First-principles data

Task: estimate the PBEsol result for InGa₂As₃(112̄0) surface (P3m1) (8.2 Å film).
Answer: ionization potential 4.98 eV

Task: estimate the PBE+D3(BJ) result for a 2D sheet of AsSbSTe₂ (R3m) (2 layers) (remark: doubtful).
Answer: ionization potential 4.71 eV

Q: What does PBEsol give for a neutral O vacancy in a sheet of H2CdO2 (35-atom cell) (remark: doubtful)?
A: The ionization potential is 4.13 eV.

Q: What does r2SCAN give for neutral V_Se in a sheet of GaSe (under +2% of biaxial strain in its plane, 36-atom cell)?
A: The ionization potential is 5.66 eV.

Q: What does PBE give for corundum-type In₂O₃(0001) surface (R3̄c) (9.7 Å film)?
A: The ionization potential is 6.52 eV.
In the lab, In2O3 (Ia-3) shows an ionisation energy of 8.15 eV.

Q: What does HSE06 give for layered LiNbO₂(112̄0) surface (4.3 Å film)?
A: The ionization potential is 3.23 eV.

Task: estimate the LDA result for a 2D sheet of LiGaCl₄ (C2/m) (2 layers).
Answer: ionization potential 7.94 eV

Task: estimate the PBEsol result for the (11-20) surface of LiGaSe2 (R3m) (16.2 Å film).
Answer: ionization potential 5.49 eV

Q: What does PBE give for a 2D sheet of hexagonal GaTe (P6₃/mmc) (3 layers)?
A: The ionization potential is 4.54 eV.
Measurements on GaTe (C2/m) find an ionisation energy of 4.95 eV.

Q: What does PBEsol give for the (110) surface of zinc-blende InP (F-43m) (8.4 Å film)?
A: The ionization potential is 5.38 eV.
As measured, it has an ionisation energy of 5.69 eV ((110) face, photothreshold).

Task: estimate the HSE06@PBE result for a 2D sheet of WMoO₆ (Pmn2₁) (2 layers).
Answer: ionization potential 9.29 eV

Q: What does PBEsol give for neutral V_Se (6-fold site) in a sheet of GeSb₂Se₂Te₂ (28-atom cell) (remark: doubtful)?
A: The ionization potential is 5.69 eV.